{"compound": "Sr2TiSnO6", "space_group": "No. 87", "method": "DFT (LDA)", "remark": "doubtful", "hole mass (harmonic mean over directions) [m_e]": 1.849}